Computed values

Nd(ClO4)3 [P63/m]; r2SCAN meta-GGA; electron DOS effective mass: 2.1 m₀; effective conduction band density of states (300 K): 7.8e+19 cm⁻³; energy difference between the first and second conduction bands: 0.00 eV; m$_{h}$*: 14 m₀; hole DOS effective mass: 12 m₀; effective density of states for holes at T = 300 K: 1e+21 cm⁻³
Ca2 S4 Sn1 [Cmmm]; r2SCAN+rVV10; electron DOS effective mass: 0.35 m₀; effective conduction band density of states (300 K): 5.3e+18 cm⁻³; energy difference between the first and second conduction bands: 1.91 eV; m$_{h}$*: 0.74 m₀; hole DOS effective mass: 0.93 m₀; effective density of states for holes at T = 300 K: 2.3e+19 cm⁻³